Computed values

CuAu-ordered GaAlAs2 in P-4m2, Bi on Al's site, an ordered alloy / HSE06 (remark: spin-orbit coupling matters here, and is left out) / (+/2+) thermodynamic transition level above the valence band edge: 0.47 eV / (+/2+) thermodynamic transition level below the conduction band edge: 1.38 eV / (0/+) thermodynamic transition level above the valence band edge: 0.98 eV / (0/+) thermodynamic transition level below the conduction band edge: 0.87 eV
2H-WS2 in P63/mmc, interstitial B / G0W0 from r2SCAN + r2SCAN+rVV10 relaxation energies (remark: a lower state may be missing; a charge may not be stable; not converged with the cell's size; not checked against measurements) / (0/+) thermodynamic transition level above the valence band edge: 0.35 eV / (-/0) thermodynamic transition level above the valence band edge: 0.62 eV
zinc-blende SiC, manganese-on-carbon substitution / r2SCAN with HSE06 band edges (remark: less sure for a partly filled d or f shell; this method missed its lab check) / (+/2+) thermodynamic transition level above the valence band edge: 1.42 eV / (+/2+) thermodynamic transition level below the conduction band edge: 0.81 eV / (0/+) thermodynamic transition level above the valence band edge: 2.06 eV / (0/+) thermodynamic transition level below the conduction band edge: 0.16 eV
yttrium aluminum garnet (Al5Y3O12), point defect C_i / G0W0 from r2SCAN + r2SCAN relaxation energies (remark: a lower state may be missing; an unsure finite-size correction; the host's gap may be too narrow; not converged with the cell's size; not checked against measurements) / (2+/4+) thermodynamic transition level above the valence band edge: 3.16 eV
wurtzite GaN, As_N–F_N, ground-state structure at each charge state q / HSE06 (remark: its two charges lie on unlike sites or axes; not checked against measurements) / (0/2+) thermodynamic transition level above the valence band edge: 2.22 eV / pressure coefficient of the (+2/0) charge transition level with respect to the valence band edge: -3 meV/GPa / pressure derivative of the (+2/0) level depth below the conduction-band minimum: 41 meV/GPa
diamond cubic Si in Fd-3m, point defect H_i, total magnetic moment 1 μB for q = 0 and 0 μB for q = -1, metastable configuration at q = 0 / HSE06 (remark: one charge is never the lowest (negative U)) / (-/0) thermodynamic transition level above the valence band edge: 0.48 eV / (-/0) thermodynamic transition level below the conduction band edge: 0.66 eV; vs measured: Si (Fd-3m): defect level above the valence band = 0.48 eV (for H, acceptor level (0/-), interstitial atomic hydrogen), defect level below the conduction band = 0.65 eV (for H, acceptor level, H at bond-centre (0) to tetrahedral interstitial (-), proton-implanted)
O at an interstitial site in low-density amorphous InGaZnO4, ρ = 5.53 g cm⁻³, peroxide configuration when the defect charge is 0, one O coordinated by Zn (1.96 Å) and In (2.13 Å), the other by three In (2.18, 2.24, 2.33 Å) / HSE06 (remark: a learned potential made the glass; not checked against measurements, and a related check on crystals missed; one site in one model; includes a lasting rearrangement of the glass) / (2-/0) thermodynamic transition level above the valence band edge: 1.86 eV
low quartz (SiO2), point defect Fe_i, total magnetic moment 3 μB for q = -1 and 2 μB for q = -2, metastable configuration at q = -1 / r²SCAN (remark: this method missed its lab check) / (2-/-) thermodynamic transition level above the valence band edge: 5.48 eV / (2-/-) thermodynamic transition level below the conduction band edge: 1.13 eV
an extra Pb atom in porous organosilicate glass (SiCOH) with two methyl groups to three Si, mean over cells' lowest sites / r²SCAN (remark: not checked against measurements; the glass is a bond-switching model) / (+/2+) thermodynamic transition level above the valence band edge: 1.65 eV / (0/+) thermodynamic transition level above the valence band edge: 3.45 eV
interstitial Te inside the layer in free-standing monolayer 2H-MoTe2 / r2SCAN+rVV10 + spin-orbit coupling (remark: such values missed their lab check) / (+/2+) thermodynamic transition level above the valence band edge: -0.38 eV / (+/2+) thermodynamic transition level below the conduction band edge: 1.42 eV / charge-state transition energy E(+2/+1) on the absolute vacuum scale: -5.33 eV
beta-Si3N4 in P63/m, C on N's site next to interstitial H, in its lowest form at each charge / DD-r2SCAN (remark: the pair may not be bound; not checked against measurements) / (2-/0) thermodynamic transition level above the valence band edge: 5.23 eV / pressure coefficient of the (0/-2) charge transition level with respect to the valence band edge: 11 meV/GPa / pressure derivative of the (0/-2) level depth below the conduction-band minimum: 3 meV/GPa
zinc-blende CdS in F-43m, B on S's site / DD-RSH-CAM / (+/3+) thermodynamic transition level above the valence band edge: 1.85 eV / (+/3+) thermodynamic transition level below the conduction band edge: 0.83 eV / (-/+) thermodynamic transition level above the valence band edge: 2.27 eV / (-/+) thermodynamic transition level below the conduction band edge: 0.41 eV